## MgSc2B6 (space group P6/mmm), (10-10) surface, 4.7 Å film
WC results
theoretical bandgap: 0.00 eV

## CaGeO₃ (space group No. 15), neutral Ca on the Ge site, 40-atom cell
SOGGA results
net μ_spin per cell: 2 μB
maximum local spin moment: 0.600 μB

## Ag4TeO5 (space group I4/m), (001) surface, 3.9 Å film
HSE06 results
remark: doubtful: this k-mesh is coarse for a metal
CBM depth below vacuum: 5.02 eV

## Cr₃CN (space group No. 63), (110) surface, 7.9 Å film
r2SCAN results
DOS within ~0.2 eV of EF: 0.901 states/eV per atom

## ordered Hf₀.₅Zr₀.₅NbN₂ (space group No. 156)
PET-MAD-S 1.6 (machine-learned potential) results
single-crystal elastic constant C44: 160.4 GPa
Poisson's ratio νH in the Hill approximation: 0.206
speed of sound (longitudinal, polycrystalline): 7.094 km s⁻¹
polycrystalline transverse sound velocity: 4.318 km s⁻¹
Debye temperature derived from elastic moduli: 634.7 K

## Pd₂Pb (space group No. 62)
PET-MAD-S 1.6 (machine-learned potential) results
bulk modulus B: 99 GPa

## Sc3PdAl3Si2 (space group P-62m)
WC results
DOS within ~0.2 eV of EF: 0.417 states/eV per atom

## HfCo₂P₂ (space group No. 164), (101̄1) surface, 13.9 Å film
rMS-RPBEl results
remark: doubtful: it includes the strain energy of another functional's geometry
surface energy: 1.49 J/m²

## Ge₈Si₅C₃ (space group No. 8)
GFN1-xTB (tight binding) results
DOS within ~0.4 eV of EF: 0.206 states/eV per atom

## Pd₂Bi (space group No. 189)
r2SCAN results
DOS within ~0.2 eV of EF: 0.553 states/eV per atom

## Ta₂Pt (space group No. 140), (101) surface, 12.0 Å film
r2SCAN results
work function: 4.53 eV

## LiCuZnHfS₄ (space group No. 16)
LDA results
theoretical bandgap: 1.37 eV

## stannite Cu2ZnGeS4 (space group I-42m), Mo substituting for Zn, 1 in 5
HSE06 results
theoretical largest energy gap near the Fermi level: 0.666 eV
theoretical HOMO-LUMO gap: 0.475 eV
net μ_spin per cell: 2 μB
maximum local spin moment: 1.175 μB
expt.: undoped Cu2ZnGeS4 (stannite, I-42m): band gap = 2.25 eV (300 K, direct)

## Al2O3 (space group P21/c), (010) surface, 12.0 Å film
HSE12s results
remark: doubtful: it includes the strain energy of another functional's geometry
surface energy: 1.27 J/m²
expt.: Al2O3 (phase not stated): mean surface energy = 0.905 J/m² (face)

## Sr2PbO4-type Cd₂SnO₄, Br atom occupying an O lattice site (5-fold site), 12.5% Br
r2SCAN results
mean distance between the dopant and its 5 nearest neighbours: 2.968 Å
relative change in volume per atom: 18.59 %

## HfVO4 (space group P21/c), (001) surface, 14.6 Å film
HSE06 results
ionisation energy: 5.26 eV

## CaNi2In2 (space group C2/m)
HSE06 results
remark: doubtful: it includes the strain energy of another functional's geometry
E_f: -0.27 eV/atom

## CuSeO₄ (space group No. 15)
HSE06 results
theoretical largest energy gap near the Fermi level: 3.898 eV
theoretical HOMO-LUMO gap: 3.898 eV
maximum local spin moment: 0.771 μB
expt.: CuSeO4 (Pnma): ordered moment = 0.9 μB (for Cu, 7.2 K)

## Y₃Ru₂Au (space group No. 123)
rev-vdW-DF2 results
DOS within ~0.2 eV of EF: 0.534 states/eV per atom

## TiV₆Mn₂ (space group No. 12), (100) surface, 17.6 Å film
MACE-MPA-0 (machine-learned potential) results
surface energy: 2.83 J/m²

## CaWO₄ (space group No. 15), Zr atom occupying a Ca lattice site, 1 in 4
HSE06 results
remark: doubtful: the moment doesn't fit the electron count, so bands are partly filled on this k-mesh
theoretical largest energy gap near the Fermi level: 3.076 eV
theoretical HOMO-LUMO gap: 0.000 eV
net μ_spin per cell: 1.5 μB
maximum local spin moment: 0.774 μB

## trirutile MgBi₂O₆, (001) surface, 9.8 Å film
GW (G₀W₀@r²SCAN) results
theoretical bandgap: 2.40 eV
expt.: MgBi2O6 (P42/mnm): band gap = 1.8 eV (approximate, n-type conducting)

## ZrPd₂Al₅ (space group No. 139), (100) surface, 6.1 Å film
PBEsol results
theoretical bandgap: 0.00 eV

## Y₂CoNiB₂N₂ (space group No. 115), neutral missing Y atom, 32-atom cell, from the pure elements
PBEsol results
formation energy: 4.94 eV

## GeTe₂ (space group No. 122), (110) surface, 6.2 Å film
SCAN results
work function: 4.69 eV

## Sc₄RuPd₃ (space group No. 123), Ir atom occupying a Ru lattice site, 1 in 4
PBEsol results
energy of substitution: -0.82 eV

## Pt₂CuZn (space group No. 139), (100) surface, 9.9 Å film
LDA (VWN) results
remark: doubtful: it includes the strain energy of another functional's geometry
surface energy: 2.16 J/m²

## H4AlInCl10 (space group P1)
rev-vdW-DF2 results
electron band mass: 1.16 m_0

## YPd2Sn (space group Fm-3m), (110) surface, 7.1 Å film
PBEsol results
DOS within ~0.2 eV of EF: 0.398 states/eV per atom

## BaTeSe₂ (space group No. 15), (001) surface, 7.2 Å film
HSE12 results
remark: doubtful: it includes the strain energy of another functional's geometry
surface energy: 0.14 J/m²

## Ir₃In₇ (space group No. 229), neutral interstitial In, 40-atom cell
AM05 results
remark: doubtful
net μ_spin per cell: 0.348 μB
maximum local spin moment: 0.042 μB

## Pb3Sn2SeTe4 (space group I4/mmm), (110) surface, 9.5 Å film
LDA results
surface energy: 0.34 J/m²